Compound; Symmetry; Functional; Result
Ta4Ni; I4/m; DFT-PBEsol; bulk modulus B 209 GPa
CrCo4Ga3; P4/mmm; DFT (LDA); volume 11 Å3/atom